alpha-germanium selenide, interstitial zinc by HSE06 (remark: a further charge may be stable; a lower state may be missing; this method missed its lab check) => most positive stable charge state 2 e, lowest thermodynamically stable charge state 0.00 e
silicon, interstitial carbon by HSE06 (remark: a lower state may be missing; this method missed its lab check) => most positive stable charge state 1 e
α-As2Te3 in C2/m, F on Te's site, on the 4i site with 3 As neighbours at a mean 2.82 Å by DD-RSH-CAM (remark: this method missed its lab check) => most positive stable charge state 1 e, lowest thermodynamically stable charge state -1 e
zinc selenide, interstitial molybdenum by r²SCAN with HSE06 band edges (remark: a lower state may be missing; a further charge may be stable) => most positive stable charge state 3 e, lowest thermodynamically stable charge state 0.00 e
bixbyite indium oxide, interstitial copper by HSE06 (remark: a lower state may be missing; a charge may not be stable; the carriers may be the host's own; this method missed its lab check) => most positive stable charge state 3 e
BN in F-43m, interstitial Cu by HSE06 (remark: a lower state may be missing; this method missed its lab check) => most positive stable charge state 2 e, lowest thermodynamically stable charge state -1 e
3C-silicon carbide in No. 216, substitutional nickel impurity at the silicon site by HSE06 (remark: a charge may not be stable; this method missed its lab check) => most positive stable charge state 2 e
indium phosphide, substitutional nickel impurity at the indium site by HSE06 (remark: this method missed its lab check) => most positive stable charge state 0.00 e, lowest thermodynamically stable charge state -1 e
Ge on Sn's site beside a vacancy of S in free-standing monolayer 1T-SnS2 by dielectric-dependent range-separated hybrid r²SCAN => maximum stable charge state 2 e, minimum stable charge state -2 e
dysprosium oxide in No. 206, interstitial fluorine by HSE06 (remark: a lower state may be missing; a further charge may be stable; this method missed its lab check) => most positive stable charge state 0.00 e, lowest thermodynamically stable charge state -1 e
ferroelectric orthorhombic zirconia, substitutional calcium impurity at the zirconium site by DD-RSH-CAM (remark: a further charge may be stable) => most positive stable charge state 0.00 e, lowest thermodynamically stable charge state -2 e
ordered Ge$_{0.25}$Si$_{0.75}$ in No. 115, substitutional copper impurity at the silicon site, ordered alloy, Wyckoff 2g, site coordination 2 Si + 2 Ge, d$_{avg}$ = 2.38 Å by r²SCAN with HSE06 band edges (remark: this method missed its lab check) => most positive stable charge state 0.00 e